DFT results

| crystal | system | theory | remark | work-function modification Δϕ due to the coating [eV] |
|---|---|---|---|---|
| bare TiN(100) | ordered monolayer of the thiol C12H10S (R-SH → RS* + ½ H2, R = biphenyl-4-yl), 4.48 molecules per nm², 2 per cell | rev-vdW-DF2 | this kind of calculation missed its lab check; such changes were mostly too negative | 0.64 |